{"formula": "gaseous ZrOBr", "case": "name: bromooxozirconium", "xc": "ωB97M-V//ωB97X-D3(BJ)", "ΔE_relax (cation, neutral geometry → cation geometry) [eV]": -0.10}
{"formula": "gaseous SnF(NH2)2", "case": "name: diamidofluorotin", "xc": "ωB97M-V//ωB97X-D3(BJ)", "ΔE_relax (cation, neutral geometry → cation geometry) [eV]": -0.94, "E(anion//anion) − E(anion//neutral) [eV]": -0.66}
{"formula": "gaseous TeCl(OiPr)", "case": "name: chloro(isopropoxo)tellurium", "xc": "ωB97M-V//ωB97X-D3(BJ)", "remark": "the ion is at best metastable", "ΔE_relax (cation, neutral geometry → cation geometry) [eV]": -0.26}
{"formula": "gaseous Ti(NMe2)", "case": "name: (dimethylamido)titanium", "xc": "ωB97M-V//ωB97X-D3(BJ)", "remark": "a ground state's spin is unsure", "ΔE_relax (cation, neutral geometry → cation geometry) [eV]": -0.17, "E(anion//anion) − E(anion//neutral) [eV]": -0.04}
{"formula": "gaseous SnF2Cl2", "case": "name: dichlorodifluorotin", "xc": "ωB97M-V//ωB97X-D3(BJ)", "ΔE_relax (cation, neutral geometry → cation geometry) [eV]": -0.78, "E(anion//anion) − E(anion//neutral) [eV]": -1.23}
{"formula": "gaseous TiHCl", "case": "name: chlorohydridotitanium", "xc": "ωB97M-V//ωB97X-D3(BJ)", "ΔE_relax (cation, neutral geometry → cation geometry) [eV]": -0.31}
{"formula": "gaseous Ca(allyl)", "case": "name: (allyl)calcium", "xc": "ωB97M-V//ωB97X-D3(BJ)", "ΔE_relax (cation, neutral geometry → cation geometry) [eV]": -0.08, "E(anion//anion) − E(anion//neutral) [eV]": -0.09}
{"formula": "gaseous GaClBr2", "case": "name: dibromochlorogallium", "xc": "ωB97M-V//ωB97X-D3(BJ)", "ΔE_relax (cation, neutral geometry → cation geometry) [eV]": -0.63, "E(anion//anion) − E(anion//neutral) [eV]": -1.34}
{"formula": "gaseous ReO2H", "case": "name: hydridodioxorhenium", "xc": "ωB97M-V//ωB97X-D3(BJ)", "remark": "a ground state's spin is unsure", "ΔE_relax (cation, neutral geometry → cation geometry) [eV]": -0.97, "E(anion//anion) − E(anion//neutral) [eV]": -0.07}
{"formula": "gaseous CrO3", "case": "name: chromium trioxide", "xc": "ωB97M-V//ωB97X-D3(BJ)", "remark": "spin-contaminated", "ΔE_relax (cation, neutral geometry → cation geometry) [eV]": -0.58}
{"formula": "gaseous AgH", "case": "name: silver monohydride", "xc": "ωB97M-V//ωB97X-D3(BJ)", "ΔE_relax (cation, neutral geometry → cation geometry) [eV]": -0.01, "E(anion//anion) − E(anion//neutral) [eV]": -0.04}
{"formula": "gaseous TiF4(C2H4)", "case": "name: (ethylene)tetrafluorotitanium", "xc": "ωB97M-V//ωB97X-D3(BJ)", "E_cation(relaxed, weakly bound fragments) − E_cation(neutral geometry) [eV]": -1.08, "negative of the anion's reorganization energy from the neutral geometry (anion fragments into a loose complex) [eV]": -1.01}
{"formula": "gaseous Mo(OAc)3", "case": "name: tris(acetato)molybdenum", "xc": "ωB97M-V//ωB97X-D3(BJ)", "ΔE_relax (cation, neutral geometry → cation geometry) [eV]": -0.86}
{"formula": "gaseous GeMe3(OSiH3)", "case": "name: trimethyl(siloxy)germane", "xc": "ωB97M-V//ωB97X-D3(BJ)", "ΔE_relax (cation, neutral geometry → cation geometry) [eV]": -0.70}
{"formula": "gaseous IrMe", "case": "name: methyliridium", "xc": "ωB97M-V//ωB97X-D3(BJ)", "ΔE_relax (cation, neutral geometry → cation geometry) [eV]": -0.01, "E(anion//anion) − E(anion//neutral) [eV]": -0.02}
{"formula": "gaseous Ti(NMe2)3", "case": "name: tris(dimethylamido)titanium", "xc": "ωB97M-V//ωB97X-D3(BJ)", "ΔE_relax (cation, neutral geometry → cation geometry) [eV]": -0.33}
{"formula": "gaseous TiCl(OMe)3", "case": "name: chlorotrimethoxotitanium", "xc": "ωB97M-V//ωB97X-D3(BJ)", "ΔE_relax (cation, neutral geometry → cation geometry) [eV]": -0.90}
{"formula": "gaseous AsH2(iPr)", "case": "name: isopropylarsine", "xc": "ωB97M-V//ωB97X-D3(BJ)", "ΔE_relax (cation, neutral geometry → cation geometry) [eV]": -0.56}
{"formula": "gaseous BMe2(SMe)", "case": "name: (methanethiolato)dimethylborane", "xc": "ωB97M-V//ωB97X-D3(BJ)", "ΔE_relax (cation, neutral geometry → cation geometry) [eV]": -0.38}
{"formula": "gaseous OsF5", "case": "name: osmium pentafluoride", "xc": "ωB97M-V//ωB97X-D3(BJ)", "ΔE_relax (cation, neutral geometry → cation geometry) [eV]": -0.85, "E(anion//anion) − E(anion//neutral) [eV]": -0.76}
{"formula": "gaseous Si(iBu)Cl2", "case": "name: dichloro(isobutyl)silicon", "xc": "ωB97M-V//ωB97X-D3(BJ)", "ΔE_relax (cation, neutral geometry → cation geometry) [eV]": -1.23, "E(anion//anion) − E(anion//neutral) [eV]": -0.92}
{"formula": "gaseous HNiPr2", "case": "name: diisopropylamine", "xc": "ωB97M-V//ωB97X-D3(BJ)", "ΔE_relax (cation, neutral geometry → cation geometry) [eV]": -0.66}
{"formula": "gaseous SiCpH2", "case": "name: (cyclopentadienyl)dihydridosilicon", "xc": "ωB97M-V//ωB97X-D3(BJ)", "ΔE_relax (cation, neutral geometry → cation geometry) [eV]": -1.60, "ΔE_relax of the anion (neutral geometry → rearranged minimum) [eV]": -0.67}
{"formula": "gaseous ReBr", "case": "name: rhenium monobromide", "xc": "ωB97M-V//ωB97X-D3(BJ)", "remark": "a ground state's spin is unsure", "ΔE_relax (cation, neutral geometry → cation geometry) [eV]": -0.26, "E(anion//anion) − E(anion//neutral) [eV]": -0.05}
{"formula": "gaseous GeMe2(NH2)2", "case": "name: diaminodimethylgermane", "xc": "ωB97M-V//ωB97X-D3(BJ)", "ΔE_relax (cation, neutral geometry → cation geometry) [eV]": -0.70}
{"formula": "gaseous HfCl(NH3)", "case": "name: amminechlorohafnium", "xc": "ωB97M-V//ωB97X-D3(BJ)", "remark": "spin-contaminated", "ΔE_relax (cation, neutral geometry → cation geometry) [eV]": -0.10}
{"formula": "gaseous VO(OiPr)3", "case": "name: triisopropoxooxovanadium", "xc": "ωB97M-V//ωB97X-D3(BJ)", "ΔE_relax (cation, neutral geometry → cation geometry) [eV]": -0.49, "E(anion//anion) − E(anion//neutral) [eV]": -1.04}
{"formula": "gaseous CF2Br2", "case": "name: dibromodifluoromethane", "xc": "ωB97M-V//ωB97X-D3(BJ)", "ΔE_relax (cation, neutral geometry → cation geometry) [eV]": -0.44}
{"formula": "gaseous SnMe3(NMe2)", "case": "name: (dimethylamido)trimethyltin", "xc": "ωB97M-V//ωB97X-D3(BJ)", "ΔE_relax (cation, neutral geometry → cation geometry) [eV]": -0.61}
{"formula": "gaseous InF", "case": "name: indium monofluoride", "xc": "ωB97M-V//ωB97X-D3(BJ)", "ΔE_relax (cation, neutral geometry → cation geometry) [eV]": -0.06, "E(anion//anion) − E(anion//neutral) [eV]": -0.04}
{"formula": "gaseous BMe(PH3)", "case": "name: methyl(phosphine)boron", "xc": "ωB97M-V//ωB97X-D3(BJ)", "remark": "a ground state's spin is unsure; a structure keeps a stray imaginary mode", "energy of the optimised, rearranged cation relative to the vertically ionised molecule [eV]": -0.95}
{"formula": "gaseous BCl2(OPh)", "case": "name: dichloro(phenoxy)borane", "xc": "ωB97M-V//ωB97X-D3(BJ)", "ΔE_relax (cation, neutral geometry → cation geometry) [eV]": -0.44}